Simulation summary

[rVV10] V4Nb2MoWTe16 in Amm2: volume per atom = 27 A^3/atom
[r2SCAN+SOC] Sr4Au3Sb in I4/mmm, biaxially strained by +1% in the (001) plane: DOS near EF (about ±0.2 eV) = 0.469 states/eV per atom, ΔE vs. the undeformed cell = 1.407 meV per atom, mean in-plane stress (negative in compression) = 0.799 GPa
[r2SCAN+D4] Al2SeSCl2 in Pm, +1.2% uniaxial strain along [010]: volume per atom = 25 A^3/atom
[PET-MAD-S 1.6 (machine-learned potential)] Mg6Pd8SbAs in P2/m, +1% biaxial strain in the (001) plane: volume per atom = 16 A^3/atom